DFT results

the Σ7 (21-30)[0001] symmetric tilt grain boundary in hcp Ru was studied in r2SCAN meta-GGA (remark: this method missed its lab check), where its grain-boundary energy γ_GB equals 1.841 J/m^2 and its areal excess volume equals 0.29 angstrom.
Within PBEsol ΔSCF on HSE06 geometries, an O atom (bonded to 2 Si at 1.59 to 1.66 Å with an angle of 134°; 3.4 Å from the defect's centre; 1.5 Å into the amorphous SiO2 from the interface) at a Ge dangling bond (backed by two Si and one Ge) (charge -1; 0.3 Å into the Si0.5Ge0.5 from the interface) in a stack of SiO₂/Si₀.₅Ge₀.₅(001) stack (unstrained substrate) (remark: atoms' shifts narrowly missed their lab check; one small model of the interface; the alloy is an ordered stand-in) is found to have a defect-induced shift in the O 1s binding energy of the same atom of -0.69 eV, an O 1s ΔBE, initial-state part (with defect minus without, same atom) of -0.61 eV and a final-state contribution to the O 1s core-level shift relative to the same atom without the defect of -0.08 eV.
An O atom (neighbours Ga at 1.88 Å (which has 4 O), In at 2.13 Å (6 O), In at 2.15 Å (5 O); 2.44 Å from the defect) at an O vacancy holding one H (charge +1; as H on metal; the missing O was bonded to 3 In and 1 Zn; nearest metals In at 2.1 Å, In at 2.1 Å, In at 2.5 Å, Zn at 2.7 Å and Ga at 3.1 Å) in InGaZnO₄ quenched into the amorphous state at 3 K ps⁻¹ was studied in LAK on r2SCAN geometries (remark: such values missed their lab check; a learned potential made the glass), where its nuclear quadrupole coupling constant C_Q of ¹⁷O equals 4.87 MHz and its EFG asymmetry parameter η equals 0.66.
N on O's site in amorphous In-Ga-Zn oxide (In:Ga:Zn = 2:2:1) (at an O site originally bonded to In at 2.10 Å, In at 2.11 Å, In at 2.16 Å, In at 2.65 Å) was studied in HSE06 hybrid DFT (remark: a learned potential made the glass; not checked against measurements, and a related check on crystals missed; one site in one model), where its (-1/+1) thermodynamic transition level above the valence band edge equals 1.29 eV.
Within r2SCAN meta-GGA, the Σ3 (111)[1-10] symmetric tilt grain boundary (coherent twin) in fcc Au (remark: this method missed its lab check) is found to have a grain-boundary energy γ_GB of 0.016 J/m^2 and an areal excess volume of 0.02 angstrom.
barium-doped ZrO₂ in the polar Pca2_1 phase, Ba on 3.12% of cation sites with compensating V_O on 1.56% of O sites ((111) thin film under -3% biaxial strain, one quasirandom Zr₃₁BaO₆₃ supercell) was studied in r2SCAN+rVV10, where its effective coordination number around Ba equals 6.8, its mean bond length at Ba sites equals 2.576 angstrom, its effective coordination number around Zr equals 6.6, its mean bond length at Zr sites equals 2.123 angstrom, its effective coordination number around O equals 3.3 and its mean bond length at O sites equals 2.123 angstrom.
The reaction [C2H3O2]* + Mo(C6H6)2 → [C2H3O2]Mo(C6H6)* + C6H6 at a full inhibitor layer of acetic acid (bound by AcOH → C2H3O2* + ½ H2; 5.6 per nm²), less one molecule per cell, on pristine (100) surface of TiN (supercell area 1.78 nm², p_gas = 10 Pa) was studied in transition-state theory on optB88-vdW//r2SCAN+rVV10 (remark: not checked against measurements; its electronic state is in doubt; with estimated vibrations), where its E_A (Arrhenius) for volatile product desorption at 250 °C equals 0.42 eV and its base-10 logarithm of the product desorption rate constant in s⁻¹ at 250 °C equals 11.8.
Within PBEsol ΔSCF on r2SCAN geometries, an O atom (bonded to 1 Al at 1.88 Å and 3 Mo at 2.06 to 2.17 Å; 1.2 Å outside the electrode's outer plane) in a stack of amorphous Al2O3 between Mo(110) electrodes with 6.2 more O per nm² (remark: atoms' shifts narrowly missed their lab check; one small model of the interface; the stack has a lower, rebuilt form; the shift's zero is unsure by a few tenths of an eV) is found to have an E_B − ⟨E_B⟩ for O 1s (average taken in amorphous Al₂O₃, 3–5.5 Å from the metal) of -0.80 eV, an O 1s binding energy shift due to initial-state effects, relative to the mean over O atoms in the amorphous Al₂O₃ lying 3 to 5.5 Å from the metal of 0.72 eV and a total minus initial-state O 1s core-level shift (both relative to the mean line in amorphous Al₂O₃ at 3 to 5.5 Å from the metal) of -1.52 eV.
Within DFT-LDA, (Ca, V)-codoped w-AlN with Ca on 33.3% and V on 16.7% of cation sites (stress-free, Al₂₄Ca₁₆V₈N₄₈ SQS supercell, one configuration) is found to have an ε_11^S (static, ⊥ c) of 14.10 and an ε_∥(0) for E ∥ c at fixed strain of 14.74.
Within r2SCAN meta-GGA, F on N's site in wurtzite GaN in P63mc (net spin 1 μB at charge +1 and 0 μB at charge 0) (remark: one charge is never the lowest (negative U); such barriers missed their lab check, and real ones can be far lower) is found to have a height of the crossing point above the initial-state minimum in the configuration coordinate diagram, electron capture at q = +1 of 0.08 eV, an activation barrier for capture of an electron at charge +1, Marcus model of 0.07 eV, a classical hole-capture energy barrier from the crossing of the configuration-coordinate curves, initial charge 0 of 0.16 eV and a Marcus-theory energy barrier to hole capture, initial charge 0 of 0.21 eV.
CH₂NH₂(a) → CH₂(a) + NH₂(a) on the copper (111) surface was studied in rev-vdW-DF2, where its r(C···N) of the scissile bond in the transition structure equals 2.12 angstrom, its magnitude of the TS imaginary frequency with the slab atoms held fixed equals 386 cm⁻¹, its net QTAIM charge on the adsorbate in the transition state equals -0.50 e and its ΔE_ZPE‡ for the forward reaction equals -0.13 eV.
Within ωB97M-V//ωB97X-D3(BJ), the reaction SiH₂F₂⁺(g) → SiH₂F⁺(g) + F(g) (remark: not checked against measurements) is found to have an E_diss at 0 K of 2.73 eV.
C₂H₂ adsorbate on Mo₃Si(110), Si-terminated was studied in r2SCAN+rVV10//rev-vdW-DF2 (remark: the same calculation in rev-vdW-DF2 missed its lab check on binding energies), where its Gibbs adsorption energy within the harmonic approximation at 200 °C and 10 Pa equals -1.16 eV, its Gibbs adsorption energy within the harmonic approximation at 300 °C and 10 Pa equals -0.90 eV and its Gibbs adsorption energy within the harmonic approximation at 400 °C and 10 Pa equals -0.64 eV.
Within rev-vdW-DF2//r2SCAN+rVV10, the reaction O-H* + Ru(dmpd)2 → O-Ru(dmpd)* + Hdmpd (Ru(dmpd)2 = bis(2,4-dimethylpentadienyl)ruthenium) at a full inhibitor layer of (dimethylamino)trimethylsilane (bound by SiMe3(NMe2) + H* → SiC3H9* + C2H7N; 0.7 per nm²) on methylated a-SiO₂ (SiOCH model) with 2.8 Si-CH₃ and 1.4 OH per nm² (supercell area of 1.45 nm²) (remark: not checked against measurements; one patch of a glass that a learned potential made; the slab may have a lower form) is found to have a TS energy relative to separated reactants of 1.07 eV, an E_a from the adsorbed state of 1.68 eV, a ΔE‡ shift of the TS level by the inhibitor (inhibited − uninhibited, best site on each) of 0.57 eV, a reaction energy with the products still adsorbed, referenced to the separated reactants of 0.41 eV and a net reaction energy with reactants and products at infinite separation of 1.39 eV.
The reaction ZnCl2(N2H4)2* + 2 H* (on O) → Zn vacancy holding 2 H + ZnCl2(N2H4)2(g) at a top Zn atom (originally bonded to 3 O) on clean (101̄0)-oriented slab of wurtzite ZnO (cell area 1.34 nm²) was studied in HSE06-D3(BJ)//r2SCAN+rVV10 (remark: not checked against measurements; a state may be metastable; the last uptake includes an O atom's return to its site), where its ΔE_des of the etch product equals 3.58 eV.
The band of the rock of CH3 bonded to O (6 modes per cell) at the reacting site after the step O-H* + Hf(OMe)4 → O-Hf(OMe)3* + MeOH on hydroxylated monoclinic HfO2(-111), with 2.3 terminal OH and 2.3 bridging OH per nm² (1.3 nm² cell) was studied in DFT (PBEsol) (remark: not checked against measurements; the product may have lower forms), where its infrared intensity per cell for polarization perpendicular to the surface equals 1.1 km/mol.
Within scalar-relativistic Hartree-Fock, an isolated pair of neutral Al and Rh atoms (lowest electronic state found, relative to the separate atoms) (remark: not checked against measurements) is found to have an interaction energy at a separation of 1.8 Å of 1.760 eV and an interaction energy at a separation of 2 Å of 0.216 eV.
Within rev-vdW-DF2, Al(C₂H₅)₂Br on Al-terminated γ-TiAl(110) (remark: some starts fell apart, so it may be short-lived) is found to have a shortest bond from adsorbate Al to surface Al of 2.66 angstrom, a shortest Al–Ti bond length between adsorbate and surface of 2.77 angstrom, a shortest Br–Al bond length between adsorbate and surface of 2.53 angstrom, a shortest C–Al bond length between adsorbate and surface of 2.13 angstrom, a d(Al–Br) in the adsorbate of 2.62 angstrom and a longest aluminum-carbon bond length in the adsorbate of 2.40 angstrom.
Within rev-vdW-DF2, SiBr2CH3 adsorbed on Si-terminated NbSi2(10-12) (remark: some starts fell apart, so it may be short-lived) is found to have a shortest Si–Nb bond length between adsorbate and surface of 2.59 angstrom, a shortest Br–Nb bond length between adsorbate and surface of 3.00 angstrom, a d(C–H) in the adsorbate of 1.10 angstrom, a d(C–Si) in the adsorbate of 1.88 angstrom and a longest silicon-bromine bond length in the adsorbate of 2.42 angstrom.
the gas-phase ligand exchange WCl6 + SiH3N(CH3)2 → W(N(CH3)2)Cl5 + SiH3Cl was studied in ωB97M-V//ωB97X-D3(BJ), where its Eckart-barrier tunneling enhancement factor at the highest saddle point at 100 °C equals 1, its Eckart-barrier tunneling enhancement factor at the highest saddle point at 200 °C equals 1, its Eckart-barrier tunneling enhancement factor at the highest saddle point at 300 °C equals 1 and its Eckart-barrier tunneling enhancement factor at the highest saddle point at 400 °C equals 1.
Within PBEsol on rescaled r2SCAN geometries, an unsupported (111) film with a thickness of 1.55 nm, made of cubic NiSi₂ (nickel disilicide) in Fm3̄m ([101̄] transport at 300 K, 15 atomic layers, two Si-terminated surfaces with an as-cut outer Si–Ni interlayer distance of 0.78 Å) (remark: not checked against measurements) is found to have a width-normalized ballistic conductance of 9.87 G₀/nm, a ballistic conductance normalised to cross-sectional area of 0.491 ×10¹⁵ S/m², a ballistic conductance per area normalized to the bulk value of 0.841 and a fraction of bulk conductivity at the same constant scattering time of 0.735.
Within scalar-relativistic MP2, the He–Be pair (neutral atoms, isolated) (lowest state found, referenced to the free atoms) (remark: not checked against measurements) is found to have an interaction energy at a separation of 2 Å of 0.565 eV, an interaction energy at a separation of 2.2 Å of 0.355 eV, an interaction energy at a separation of 2.4 Å of 0.216 eV, an interaction energy at a separation of 2.6 Å of 0.128 eV, an interaction energy at a separation of 2.8 Å of 0.074 eV and an interaction energy at a separation of 3 Å of 0.041 eV.
Within scalar-relativistic CCSD(T), the Al–K pair (neutral atoms, isolated) (lowest electronic state found, unrestricted calculation) (remark: unlike r2SCAN's) is found to have a net number of unpaired spins at a separation of 0.15 Å of 0.00, a net number of unpaired spins at a separation of 0.5 Å of 2, a net number of unpaired spins at a separation of 0.6 Å of 2, a net number of unpaired spins at a separation of 0.7 Å of 2 and a net number of unpaired spins at a separation of 0.8 Å of 2.
Within r2SCAN+rVV10, (Zn, Hf)-codoped w-GaN with Zn on 25% and Hf on 25% of cation sites (fully relaxed, one Ga₂₄Zn₁₂Hf₁₂N₄₈ SQS, lowest unconstrained polarization switching pathway found for 48 f.u.) is found to have a volume per cation at the transition state of 25.01 Å3, a ratio of lattice constants c/a at the transition state of 1.575 and a calculated E_g (at the transition state) of 1.6 eV.